{"compound": "zinc-blende ZnS", "system": "Ag_{Zn} defect, ground-state configuration in each charge state", "method": "HSE06 hybrid DFT", "remark": "not checked against measurements", "Ω_rel at q = 0 [Å³]": 6.3, "min. slope of formation energy vs. (001) biaxial tensile strain across orientational variants of the defect, charge 0 [meV/%]": -78, "upper bound over defect orientations of the formation energy change per unit tensile biaxial strain in the (001) plane, defect charge 0 [meV/%]": 2, "lowest slope of formation energy vs. tensile strain among defect orientations, uniaxial stress along [110], charge 0 [meV/%]": -39, "maximum ∂E_form/∂ε over orientations, uniaxial tension along [110] with lateral relaxation, charge state 0 [meV/%]": 1}
{"compound": "zirconium(IV) carbide (ZrC)", "space_group": "Fm3̄m", "system": "interstitial Sn diffusion", "method": "r2SCAN meta-GGA", "q_Bader(Sn) at the transition state [e]": 0.72, "m_Sn at the TS [Bohr magnetons]": 0, "transition-state relaxation volume [Å³]": 30.4, "shortest Sn-C interatomic distance at the saddle point [Å]": 2.00, "shortest Sn-Zr interatomic distance at the saddle point [Å]": 2.39}
{"compound": "amorphous indium gallium zinc oxide with an atomic ratio of In:Ga:Zn = 3:1:1", "system": "O atom (neighbours Ga at 1.80 Å (which has 4 O), Ga at 1.82 Å (3 O); 3.84 Å from the defect) at an O vacancy holding one H (charge -1; as H on metal; the missing O was bonded to 2 In, 1 Ga and 1 Zn; nearest metals Zn at 2.0 Å, Ga at 2.1 Å, In at 2.3 Å, In at 2.5 Å and In at 3.2 Å)", "method": "r²SCAN ΔSCF", "remark": "not checked against measurements; a learned potential made the glass; it may ionize in a larger cell; metals trap two of the electrons, and in HSE06 such forms are almost never as stable as charge +1; without the cell's charged background, about 0.2 eV higher per unit of positive charge", "O 1s chemical shift in binding energy, referenced to the average of all O sites in the defect-free film [eV]": -0.89}
{"compound": "adsorbate-free Ni(111) surface", "system": "ordered monolayer of the alcohol C10H5F17O (R-OH → RO* + ½ H2, R = 1H,1H,2H,2H-perfluorodecyl)", "method": "rev-vdW-DF2", "remark": "not checked against measurements; a small difference, which magnifies errors", "differential reaction energy per molecule from 2.40 to 2.75 molecules/nm² (negative = favorable) [eV]": -0.8, "differential reaction energy per molecule from 2.75 to 3.21 molecules/nm² (negative = favorable) [eV]": -1.2}